Computed values

1. pristine monoclinic HfO$_{2}$($\bar{1}$11), F atom (in F5W; bonded to W; F-W 1.86 Å; one of 2 alike) of reacted WF6 (split into F5W (on Hf and O) and F (on Hf)), 0.76 nm⁻² coverage: r2SCAN ΔSCF on r2SCAN+rVV10 geometries (remark: its lab check passed, but had no case like this; other products may be lower) E$_{B}$(F 1s) (adsorbate-free surface E$_{vac}$ = 0, calibrated to one experimental line) 689.62 eV